DFT results

Formula, Theory, Remark, log10 of the upper limit to the high-pressure-limit rate constant (s⁻¹) at 200 °C, log10 of the upper limit to the high-pressure-limit rate constant (s⁻¹) at 300 °C, log10 of the upper limit to the high-pressure-limit rate constant (s⁻¹) at 400 °C
gas-phase reaction VO(NEtMe)3 → VO(NEtMe)2 + NEtMe, a collision-limit estimate on r2SCAN-D4//PBE0-D3(BJ), not checked against measurements, -10.2, -4.7, -0.9